At the HSE06 level, the (110) surface of Al3O3N in Pnma (ending in half a plane of Al over Al2O3N and Al, from the bulk band edges) shows an ionization energy of 6.29 eV.

At the r2SCAN level, the (10-11) face of Ca-Pd-In compound Ca2Pd3In in #166 (Pd-terminated, with Ca beneath) shows a work function of 3.18 eV.

According to DD-RSH-CAM, a Sn_Cd center in BeCdSn2As4 (beryllium cadmium tin arsenide) in #82 (remark: further charges may be stable) has a transition level above valence band (+2/+1) of 0.84 eV, a transition level below conduction band (+2/+1) of 0.02 eV, a transition level above valence band (+1/0) of 0.86 eV and a transition level below conduction band (+1/0) of 0.00 eV.

At the r2SCAN with HSE06 band edges level, Mg on Y's site in spinel Y2MgS4 in Fd-3m shows a transition level above valence band (0/-1) of 0.65 eV and a transition level below conduction band (0/-1) of 2.13 eV.

According to r2SCAN with HSE06 band edges, Ce on Ga's site in zinc-blende GaAs in F-43m has an emission width at 300 K (electron capture at charge +1) of 0.27 eV.

At the r2SCAN level, the (101) face of ErRuSi (erbium ruthenium silicide) in #62 (Er-terminated, with ErSi beneath) shows a work function of 3.08 eV.

According to r2SCAN, the Mn1 O8 Sb2 Sn1 (010) surface in #65 (terminated by 2 O, with MnSnSb2O4 beneath) has a moment within spheres of topmost atoms (Mn) of 4.03 μB.

According to r2SCAN, the (001) surface of Ba3Zr2O7 in I4/mmm (ending in O over Ba) has an outer atoms move out from slab middle (O) of -0.03 Å.